DFT results

Cd2 Hg1 in I4/mmm was studied in r2SCAN, where its absorption cross section per unit volume of a small sphere in water from 400 to 700 nm equals 7.3 μm²/μm³ and its absorption cross section per unit volume of a small sphere in water from 700 to 1350 nm equals 2.6 μm²/μm³.